Simulation summary

Q: What does hybrid DFT (HSE06) give for N_O with added H near the a-HfO2/a-InGaZn4O7 interface (distance from interface 1 into the amorphous InGaZn4O7: 2.7 Å) (remark: one site in one model; one charge is only metastable; the passivant doesn't stay bonded at the defect; includes a wider rearrangement of the stack; an unsure charge correction; its depth differs with its charge; this method missed its lab check)?
A: The (+4/+3) charge transition level above the VBM of amorphous InGaZn4O7 is 4.18 eV.